Ta₂Hf₃S₅Se₅ (space group P3m1), iodine replacing sulfur (I(S)) (site 1 of 5), 1 in 15
functional: PET-OMat-S (machine-learned potential)
remark: doubtful: it includes the strain energy of another functional's geometry
substitutional energy: 0.48 eV

InCu₃BaS₄ (space group Ama2), zinc replacing indium (Zn(In)), 1 in 4
functional: OFR2
remark: doubtful: it includes the strain energy of another functional's geometry
substitutional energy: 0.06 eV